crystal; space group; system; functional; remark; result
Ba5SrTi4O14; Amm2; +1% uniaxial strain along [001]; CHGNet 0.3.0 (machine-learned potential); -; volume 14.6 Å³ per atom
Pd3In4; #12; -; SevenNet-0 (machine-learned potential); -; energy of formation -0.42 eV per atom
C6H8FNSe2; #76; -; r²SCAN+D3(BJ)-ATM; doubtful; mean electron mass 3.41 electron masses
HfVS2Se2; #164; -; LDA; doubtful; magnetocrystalline anisotropy (positive for an easy axis) -0.013 meV/atom
ordered Hf0.4Zr0.4Ti0.2O2; #160; -; TPSS; doubtful: it includes the strain energy of another functional's geometry; energy of formation -3.36 eV per atom
ordered Cs0.5Rb0.5BaP; #115; -; AM05; -; volume 39.4 Å³ per atom
InSnBi; #62; -; r2SCAN; -; energy of formation 0.14 eV per atom
MoIn2SbO8; #65; -; PBEsol+DMFT; -; "largest lasting moment of a d shell in the paramagnet 0.919 μB; largest instantaneous moment of a d shell 1.657 μB"
Cr2RhPt; #65; -; MACE-MPA-0 (machine-learned potential); not the ground state; "shear modulus (Hill average) 124.4 GPa; Young's modulus (Hill average) 301.4 GPa; Poisson's ratio (Hill average) 0.212; longitudinal speed of sound in a polycrystal 5.302 km/s; transverse speed of sound in a polycrystal 3.207 km/s; elastic Debye temperature 440.0 K"
La4Zn2Mg; #166; -; HSE06; -; density of states within about 0.2 eV of the Fermi level 0.898 states/eV per atom
Cu2NiAl3; #123; -; PET-OMat-S (machine-learned potential); -; "elastic constant C44 87.22 GPa; Poisson's ratio (Hill average) 0.358; longitudinal speed of sound in a polycrystal 5.698 km/s; transverse speed of sound in a polycrystal 2.682 km/s; elastic Debye temperature 384.5 K"
Au2CdSiS2Se2; #42; -; PBEsol; without LO-TO splitting; top optical phonon 444 cm⁻¹